1. hydroxylated monoclinic ZrO2(-111), with 4.5 bridging OH per nm², reaction O-H* + TaCl5 → O-TaCl4* + HCl (first ligand exchange), 1.33 nm² cell: rev-vdW-DF2//r2SCAN+rVV10 (remark: r2SCAN+rVV10 missed its lab check on barriers; a more strongly bound state lies off this path; the saddle covers only part of the step) energy barrier measured from the adsorbed state 0.53 eV
2. InP(110) + 5.4 Br/nm² (adsorbed on the bare surface), reaction 1/2 Br2(g) → Br(surface), 1.47 nm² surface cell: r2SCAN+rVV10 (remark: this method missed its lab check on metals; a rebuilt layer, which a real surface needn't reach) integral reaction energy at this coverage, averaged from zero coverage -1.76 eV, average reaction energy from 4.1 per nm² to this coverage -1.60 eV
3. adsorbed hydrogen atom on a ruthenium (10-15) surface already bearing 2.4 acetylacetonate groups per square nanometer, 1.69 nm² cell, acac: acetylacetonate: optB88-vdW//rev-vdW-DF2 (remark: the same calculation in rev-vdW-DF2 missed its lab check on clean surfaces; the clean surface's cell may differ in width) change in adsorption energy relative to the clean surface (positive = weaker binding) 0.12 eV
4. an α-In2Se3-type monolayer of Ga2O3, relaxed from a polar start, fourfold metal below and sixfold above: HSE06 on r2SCAN+rVV10 geometries (remark: not checked against measurements) calculated band gap 3.0 eV
5. monoclinic HfO2 [P21/c], B on Hf's site, charge +3, B relaxed off the site, like an interstitial beside a vacancy, no free-carrier scattering, 1e20 defects/cm³, averaged over directions: HSE06 (partly with r2SCAN force constants) + T-matrix and Boltzmann transport (remark: the same calculation in r2SCAN missed its lab check on dopants that give free carriers; the defect's scattering is probably a little low; the host's anharmonic force constants fit less well than usual) phonon heat conductivity at a temperature of 200 K 12.3 W m-1 K-1, phonon heat conductivity at a temperature of 400 K 7.24 W m-1 K-1, phonon heat conductivity at a temperature of 600 K 5.31 W m-1 K-1
6. 6-atom Co cluster on the bare m-WO3(001) surface, most stable cluster geometry obtained, surface reaction not included: r2SCAN+rVV10 (remark: this method missed its lab check; an atom lies within the surface; the reference is hcp Co, though this method puts fcc lower) energy per atom relative to the bulk metal 1.32 eV
7. amorphous In2O3, O atom (bonded to 4 In; 3.62 Å from the defect) at interstitial H (charge +1; as a hydroxyl; nearest metals In at 2.4 Å, In at 2.6 Å, In at 2.7 Å, In at 2.9 Å and In at 3.0 Å): DFT (r2SCAN) (remark: not checked against measurements; a learned potential made the glass; without the cell's charged background, about 0.2 eV higher per unit of positive charge; with the core hole its sign may differ) initial-state O 1s core-level binding energy shift relative to the O average in the defect-free film -0.21 eV, initial-state O 1s core-level binding energy shift relative to the same atom in the defect-free structure 0.17 eV
8. bare Ge(100), with buckled dimers (p(2×2)), surface Ge atom (bonded to 3 Ge, and to C of the adsorbate; 0.4 Å below the adsorbate-free surface's top heavy atom) beside the adsorbed product of the step AlMe2(OiPr) → AlMe(OiPr)* + Me*, coverage 0.78 per nm²: HSE06 ΔSCF on r2SCAN+rVV10 geometries (remark: its lab check passed, but had no case like this; a 3p hole stands in for the 3d one; the product may have lower forms) EB(Ge 3d5/2) (adsorbate-free surface E_vac = 0, calibrated to one experimental line) 33.86 eV, binding energy offset of the germanium 3d5/2 photoemission peak from the substrate's own peak 0.04 eV
9. amorphous 3:2:1 indium-gallium-zinc oxide, In atom (neighbours O at 2.06, 2.17, 2.19, 2.26, 2.28 and 2.34 Å; nearest metal Zn at 3.19 Å; 4.65 Å from the defect) at an O vacancy with one H 3.3 Å away (charge 0; as H on metal; the missing O was bonded to 1 Ga and 3 Zn; the metals nearest to the vacant site are Ga at 1.7 Å, In at 1.9 Å, Zn at 2.2 Å, Ga at 3.3 Å and In at 3.8 Å): HSE06 on r2SCAN geometries (remark: a learned potential made the glass; this form is never the stable one in HSE06) s-projected atomic spin population (PAW sphere) 0.002 electrons, p spin population ρp inside the atom's PAW sphere 0.002 electrons, d spin density integrated over the atom's PAW sphere 0.001 electrons
10. fivefold-coordinated site on GaF3(01-12), reaction Ga(acnac)* + 2 F* → Ga vacancy + GaF2(acnac)(g) (acnac = 4-iminopent-2-en-2-olate) at a top Ga atom (originally bonded to 5 F), 2.01 nm² surface cell: HSE06-D3(BJ)//r2SCAN+rVV10 (remark: not checked against measurements) desorption energy of the etching product 4.33 eV
11. zinc-blende gallium arsenide [F-43m], Ru interstitial, spin state with total moment 0 μB for defect charge +2 and 1 μB for defect charge +1: DD-r2SCAN (remark: such values missed their lab check) relaxation energy in charge state +2, from the equilibrium geometry of charge state +1 0.19 eV, dimensionless Huang–Rhys coupling constant S for the defect relaxing in charge state +2 from its charge +1 geometry 14, 1D effective phonon energy ħΩ, charge +2, +2/+1 CCD 13 meV, relaxation energy in charge state +1, from the equilibrium geometry of charge state +2 0.17 eV, dimensionless Huang–Rhys coupling constant S for the defect relaxing in charge state +1 from its charge +2 geometry 13, 1D effective phonon energy ħΩ, charge +1, +2/+1 CCD 12 meV
12. a-Ga-Zn-O (cation ratio Ga:Zn = 1:2), O atom (bonded to 1 Ga and 2 Zn; to 1 Ga and 3 Zn without the defect; 1.45 Å from the defect) at interstitial H (charge -1; as a hydroxyl; nearest metals Zn at 2.2 Å, Zn at 2.4 Å, Zn at 2.5 Å, Zn at 2.6 Å and Zn at 2.7 Å): DFT (r2SCAN) (remark: not checked against measurements; a learned potential made the glass; metals trap two of the electrons, and in HSE06 such forms are almost never as stable as charge +1; includes a lasting rearrangement of the glass; without the cell's charged background, about 0.2 eV higher per unit of positive charge; with the core hole its sign may differ) initial-state O 1s core-level binding energy shift relative to the O average in the defect-free film -0.36 eV, initial-state O 1s core-level binding energy shift relative to the same atom in the defect-free structure -0.40 eV
13. Si(111) surface with each topmost Si atom capped by one OH, Cl atom (no bond to the surface; accepting 3 H bonds from O) of reacted ZrCl4 (split into Cl3Zr (on O) and Cl (with no bond to the surface)), adsorption density 0.87 nm⁻²: r2SCAN ΔSCF on r2SCAN+rVV10 geometries (remark: its lab check passed, but had no case like this; an idealized termination; other products may be lower) EB(Cl 2p3/2) (adsorbate-free surface E_vac = 0, calibrated to one experimental line) 202.09 eV
14. zircon-type hafnium silicate, vanadium on the Hf site, charge -2, spin 3/2, about C2v symmetry, nucleus: Hf with 8 O at 2.06 to 2.31 Å, 3.44 Å from the atom with the most spin, mean of 2 alike: PBEsol on HSE06 geometries integrated spin magnetization in the atom's Voronoi volume 0.011 electrons
15. SiHCl2 on Co/Si-terminated CoSi(100) with 3.4 preadsorbed CH2CHCH2 per nm², surface cell area 1.17 nm²: optB88-vdW//rev-vdW-DF2 (remark: the same calculation in rev-vdW-DF2 missed its lab check on clean surfaces; the layer rearranges into a higher form than its reference, and a lower one may exist) energy of formation from HCl(g), SiH4(g) and H2(g) -2.46 eV, change in adsorption energy relative to the clean surface (positive = weaker binding) 0.53 eV
16. a bilayer of HfSSe (S-Hf-Se from the bottom) on ZrS2 sliding from AbC AcB to AbC BaC stacking, sites lettered from the bottom, anions in capitals, strained to a common lattice: DFT (LDA) (remark: not checked against measurements) in-plane lattice constant 3.613 Å, Δ(V_vac,top − V_vac,bottom) -108.0 mV, reversible 2D polarisation P⊥ (half the absolute change in perpendicular dipole moment per unit area) 0.478 pC/m, activation energy for interlayer sliding from AbC AcB stacking 11.36 meV per unit cell, areal sliding energy barrier out of AbC AcB stacking 1.005 meV Å⁻², activation energy for interlayer sliding from AbC BaC stacking 9.33 meV per unit cell
17. gaseous MnCp(CO)(PF3)⁻, doublet, anion of: carbonyl(cyclopentadienyl)(trifluorophosphine)manganese: ωB97X-D3(BJ) zero-point vibrational energy (ZPVE) 2.796 eV
18. bare rutile SnO2(110), ordered monolayer of the phosphonic acid C12H11O3P (R-PO(OH)2 → RPO3H* + H*, R = biphenyl-4-yl, H* on a surface anion), 2.33 molecules per nm², 1 per cell: rev-vdW-DF2 (remark: sensitive to the slab's thickness; protons moved, so the layer isn't quite the equation's product) ⟨N_bonds⟩ (molecule–surface) 2 per molecule, average length of the bonds between the molecule's oxygen and surface tin 2.05 Å
19. amorphous In-Ga-Zn oxide (In:Ga:Zn = 1:3:6), O atom (neighbours Ga at 1.87 Å (which has 5 O), Zn at 1.87 Å (4 O), Zn at 2.00 Å (5 O); 3.89 Å from the defect) at an O vacancy holding one H (charge -1; as H on metal; the missing O was bonded to 1 In, 1 Ga and 2 Zn; nearest metals Zn at 1.5 Å, Ga at 1.7 Å, Zn at 2.0 Å, In at 2.6 Å and Ga at 3.5 Å): HSE06 ΔSCF on r2SCAN geometries (remark: not checked against measurements; a learned potential made the glass; metals trap two of the electrons, and in HSE06 such forms are almost never as stable as charge +1; without the cell's charged background, about 0.2 eV higher per unit of positive charge) ΔEB(O 1s) with respect to the pristine-film O average -0.39 eV
20. BN (boron nitride) [F-43m], Zn on the B site, charge 0, spin 1/2, about C3v symmetry, nucleus: Zn with 4 N at 1.80 to 1.86 Å, part of the defect, 1.86 Å from the atom with the most spin: hybrid DFT (HSE06) CQ(⁶⁷Zn) 57.7 MHz, η_EFG 0.00, integrated spin magnetization in the atom's Voronoi volume 0.092 electrons, s-projected spin magnetization within the atom's PAW sphere -0.010 electrons, p contribution to the site's PAW-sphere spin magnetisation 0.050 electrons, d-projected spin magnetization within the atom's PAW sphere 0.074 electrons
21. a-Ga-Zn-O (cation ratio Ga:Zn = 5:1), O atom (bonded to 3 Ga; 2.75 Å from the defect) at an O vacancy holding one H (charge +1; as H on metal; the missing O was bonded to 3 Ga; nearest metals Ga at 1.6 Å, Ga at 1.9 Å, Ga at 3.0 Å, Ga at 3.2 Å and Ga at 3.6 Å): DFT (r2SCAN) (remark: not checked against measurements; a learned potential made the glass; includes a lasting rearrangement of the glass; without the cell's charged background, about 0.2 eV higher per unit of positive charge; with the core hole its sign may differ) initial-state O 1s core-level binding energy shift relative to the O average in the defect-free film 0.30 eV, initial-state O 1s core-level binding energy shift relative to the same atom in the defect-free structure 0.51 eV
22. clean (111) surface of copper, surface Cu atom (bonded to 9 Cu, and to Cu of the adsorbate; level with the adsorbate-free surface's top heavy atom; one of 3 alike) beside the adsorbed product of the step Cu(acac)2 → Cu(acac)* + acac*, adsorption density 1.14 nm⁻²: PBEsol ΔSCF on r2SCAN+rVV10 geometries (remark: its lab check passed, but had no case like this; the product may have lower forms) Cu 2p3/2 BE (vs. EF, one-point calibration to experiment) 932.62 eV, binding energy offset of the copper 2p3/2 photoemission peak from the substrate's own peak -0.20 eV
23. Fd-3m Ge with [Cd_Ge] = 1.4×10²¹ cm⁻³ (3.12% of lattice sites), non-SOC calculation, ordered array of neutral impurities, host at its undoped r2SCAN lattice constants, conduction band edge defined at L: LAK on r2SCAN geometries (remark: not checked against measurements) Fermi energy measured down from the top of the valence band in the dopant-free host with as many holes and a uniform neutralizing background 0.712 eV
24. saddle point for the gas-phase SnH2Cl2 + H2 → SnH3Cl + HCl protonolysis reaction, singlet reaction channel: ωB97X-D3(BJ) distance between the Sn and Cl atoms of the bond being broken 2.71 Å, order of the breaking tin-chlorine bond from Mayer analysis 0.49, d(H–H) of the breaking bond 0.95 Å, MBO of the breaking H–H bond 0.45, Sn-H distance (forming bond) 1.92 Å, Mayer bond order (MBO) of the Sn–H bond being formed 0.44
25. amorphous Ga-Zn oxide (Ga:Zn = 2:1), O atom (bonded to 2 Ga and 1 Zn at 1.81 to 2.06 Å), defect-free, quenched sample 8: DFT (r2SCAN) (remark: such values missed their lab check; a learned potential made the glass) C_Q (e²qQ/h) of ¹⁷O 4.93 MHz, quadrupolar asymmetry 0.78
26. DMAS adsorption on bare TaC(100), non-dissociative adsorption, θ = 0.78 nm⁻²: r2SCAN+rVV10 (remark: this method missed its lab check) adsorption energy (negative if bound) -2.21 eV
27. interstitial H in amorphous In-Sn-Zn oxide (In:Sn:Zn = 4:1:1), 150-atom sample no. 4: DD-PBE0 + transition-state theory with r2SCAN prefactors (remark: a learned potential made the glass; the activation energy is too high, to judge by measurements on In-Ga-Zn oxides) log10 D (cm²/s) at 100 °C, q = +1 -17.2, log10 D (cm²/s) at 200 °C, q = +1 -13.8, log10 D (cm²/s) at 300 °C, q = +1 -11.6, log10 D (cm²/s) at 400 °C, q = +1 -10.1
28. initially bare Ir(100), after adsorbing 13.6 N per nm², removal of one surface atom as Ir(g), 1.18 nm² cell: r2SCAN+rVV10 (remark: not checked against measurements; a rebuilt layer, which a real surface needn't reach; an upper bound) ΔE_removal at the most favorable site found, with any ligands drawn from the surface 8.95 eV
29. ZnS (zinc sulfide) [F-43m], Cl_S at the (111) intrinsic stacking fault, charge state +1: DFT (r2SCAN) (remark: not checked against measurements) dopant segregation energy at the site closest to the fault plane, taken from the side of the polar fault with the lower dopant energy, negative values meaning segregation is favored -0.002 eV, dopant segregation energy at the most favorable site near the fault, taken from the side of the polar fault with the lower dopant energy, negative values meaning segregation is favored -0.011 eV
30. α-quartz silica [P3_221], complex formed by Mg on the Si site and Ga on the Si site, ground-state configuration in each charge state: DFT (r2SCAN) (remark: the pair may not be bound; the supercell may bias an open shell's anisotropy; not checked against measurements) lowest principal value of the defect elastic dipole, q = -2, Fermi energy at the valence-band maximum (expansion positive) 1.0 eV, P2 (principal elastic dipole components ordered P1 ≤ P2 ≤ P3, positive = expansive), q = -2, EF = E_VBM 4.1 eV, highest principal component of the elastic dipole tensor, P_max (charge state -2, Fermi level at the valence band maximum, positive for expansion of the host) 10.0 eV
31. a-In-Ga-O (cation ratio In:Ga = 1:5), Ga atom (bonded to 4 O; 2.97 Å from the defect) at interstitial H (charge -1; as H on metal; nearest metals Ga at 1.6 Å, Ga at 2.1 Å, In at 2.9 Å, Ga at 3.0 Å and Ga at 3.0 Å): LAK on r2SCAN geometries (remark: such values missed their lab check; a learned potential made the glass; usually not the lowest form at this charge; the sign means little, as η is near 1) ⁷¹Ga QCC (C_Q) -10.8 MHz
32. Bi_6 on single-layer MoTe2, most stable flat-lying geometry: r2SCAN+rVV10 (remark: the flat form isn't level) smallest Bi-Bi separation within the cluster 2.86 Å, shortest interatomic distance to Te in the surface 3.61 Å, cluster charge by Bader (QTAIM) partitioning 0.14 e, Hirshfeld-partitioned net spin moment on the supported cluster 0.3 μ_B, cluster–support adhesion energy, E_adh (gas-phase cluster fixed in the adsorbed geometry as reference, positive for binding) 1.25 eV